DFT results

Formula & Space group & Method & Remark & Result \\
\hline
ordered ScGa$_{0.8}$Al$_{0.2}$ & P4/mmm, tetragonal & DFT-r2SCAN & - & elastic constant (C11) 97.2 GPa; elastic constant (C12) 75.3 GPa; elastic constant (C13) 76.1 GPa; elastic constant (C33) 95.6 GPa; elastic constant (C44) 79.0 GPa; elastic constant (C66) 79.2 GPa \\
C$_{5}$H$_{5}$Br$_{5}$ & P2$_{1}$/c, monoclinic & r2SCAN+rVV10 & - & mean Bader basin volume (C) 7.6 Å³; mean Bader basin volume (H) 5.7 Å³; mean Bader basin volume (Br) 34.8 Å³ \\
RbBe$_{2}$BO$_{3}$F$_{2}$ & R32, rhombohedral & DFT-r2SCAN & - & distance to the next valence band 0.00 eV \\
GaMoSc & Imma, orthorhombic & DFT-r2SCAN & - & interband ε2 (0.5 eV) 55; interband ε2 (0.75 eV) 35; interband ε2 (1 eV) 28; interband ε2 (1.25 eV) 32; interband ε2 (1.5 eV) 31; interband ε2 (2 eV) 22 \\
Cr$_{2}$YbSi$_{2}$ & I4/mmm, tetragonal & DFT-r2SCAN & - & volume 16.9 Å³/atom \\
Al$_{2}$IrY & Cmcm, orthorhombic & DFT-r2SCAN & - & elastic constant (C44) 56.3 GPa; elastic constant (C55) 90.3 GPa; elastic constant (C66) 31.4 GPa \\
AlY$_{3}$ & P6$_{3}$/mmc, hexagonal & DFT-r2SCAN & - & permittivity at 633 nm (ε1) -1.4; permittivity at 633 nm (ε2) 16 \\
antiperovskite SnYb$_{3}$O & Pm$\bar{3}$m, cubic & DFT-r2SCAN & - & wavelength (dip in reflectance) 580 nm; reflectance (dip in reflectance) 38 % \\
BiCaSrSbO$_{6}$ & P222, orthorhombic & DFT-r2SCAN & - & nearest neighbours (Sb–O) 1.99 Å; nearest neighbours (Bi–O) 2.26 Å; nearest neighbours (Ca–O) 2.29 Å; nearest neighbours (Sr–O) 2.50 Å \\
MnCaO$_{2}$ & R$\bar{3}$m, rhombohedral & r2SCAN+U & - & distance to the next valence band of its spin 0.00 eV \\
Sr4Mg3Ga & P4/mmm & DFT-r2SCAN & metallic, and in good metals electrons carry most of the heat & bulk over shear modulus 1.52; longitudinal sound speed 3.85 km/s; transverse sound speed 2.28 km/s; mean sound speed 2.53 km/s; Debye temperature 231 K; minimum lattice thermal conductivity 0.44 W/(m K) \\
CdCaBaAs$_{2}$ & Cmc2$_{1}$, orthorhombic & r2SCAN + spin-orbit coupling & - & valence spin splitting 17 meV; valence spin splitting coefficient α 0.45 eV Å; conduction spin splitting 0.00 meV \\